First-principles data

Q: What does DFT-r2SCAN give for Mg on Hf's site next to a vacancy of O in HfZrO4 (Pc) (on the O site with 2 Hf + 1 Zr neighbours at a mean 2.11 Å, net spin 1 μB at charge -1 and 0 μB at charge -2, in a metastable form at charge -2) (remark: such energies were too low in their lab check)?
A: The vertical photoionization energy for electron emission from charge state -2 is 1.31 eV.